BaCdIn in C2/m, No. 12
functional: r²SCAN
average of the 4 shortest interatomic distances from the Cd site: 3.098 Å

Sr2Cd2As3 in C2/m
functional: r²SCAN
average of the 4 shortest interatomic distances from the Cd site: 2.758 Å

Cd8S6TeSe in Pm, No. 6
functional: r²SCAN
average of the 4 shortest interatomic distances from the Cd site: 2.600 Å